Calculated properties

Calculations on the dissociation of adsorbed CH3OH into adsorbed CH2OH and H on PF3-precovered Ir(111) (2.9 PF3 per nm²) (slab area 1.03 × 10⁻¹⁴ cm² per cell) with harmonic transition-state theory on optB88-vdW//rev-vdW-DF2 (remark: the same calculation in rev-vdW-DF2 missed its lab check on clean surfaces' barriers; any barrier to entering the layer is left out) yield a log10 γ (reaction probability per gas-phase collision with the surface, no blocking by the layer, 300 °C) of -3.1.
Calculations on gaseous MnBr2 (name: manganese dibromide) with r²SCAN-D4//ωB97X-D3(BJ) (remark: not checked against measurements; this method's vertical and adiabatic electronic energies are in an impossible order, so at least one is poor) yield an IP_vert of 9.71 eV and an IP_ad of 10.06 eV.
Calculations on an Ag dopant on a Ti site (Ag_Ti) in tetragonal BaTiO3 with r²SCAN with HSE06 band edges (remark: the perfect host is probably unstable at 0 K) yield a maximum stable charge state of 1 e and a minimum stable charge state of -3 e.
With r²SCAN+rVV10, we obtain for an M-phase (P21/c) Hf0.5Zr0.5O2 (001) film with 6 layers of metal ions and vacuum on both sides (Hf and Zr in alternate planes, 2×1 cell, bare, doped with 1 Ge for Hf per 53 Å² cell, dopants in the second cation layer at the face with the lower vacuum level before doping) (remark: not checked against measurements) an average effective coordination number (ECN) of germanium atoms of 4.9, an average length of the bonds formed by germanium of 1.874 Å, an average q_Bader(Ge) of 2.48 e and a bond-vector change averaged over bonds far from the dopants of 0.02 Å.